Simulation summary

r²SCAN gives a (100) slab of Rb₂PdP₂ (Cmcm, No. 63) (6.5 Å film) an ionization energy of 1.24 eV.

In experiments on MoTe2 (P63/mmc), the ionisation energy is 4.9 eV ((0001) face, photoemission). LDA predicts that an atomically thin sheet of MoTe₂ (P6₃mc, No. 186) (2 layers) has an ionization energy of 5.16 eV.

SG4 gives the (11-20) surface of In5NAs3Sb (R3m) (8.4 Å film) an ionization energy of 4.78 eV.

r²SCAN gives a (112̄0) slab of In₃GaPSb₃ (R3m, No. 160) (11.1 Å film) an ionization energy of 4.86 eV.

HSE12s+SOC predicts that a (100) slab of Ag₂GeTe₃ (Imm2, No. 44) (8.9 Å film) (remark: doubtful: this k-mesh is coarse for a metal) has an ionization energy of 5.34 eV.

r2SCAN+D3(BJ)-ATM gives a (010) slab of ordered Ge₀.₅Si₀.₅O₂ (Cmmm, No. 65) (12.3 Å film) an ionization energy of 8.12 eV.

rVV10 gives an atomically thin sheet of GaS₂ (P1̄, No. 2) (2 layers) an ionization energy of 5.32 eV.

optB88-vdW gives a film with its surfaces parallel to the (110) planes of Cs₂NaScH₆ (about 9 Å thick, with F for the outermost H) an ionization energy of 5.43 eV.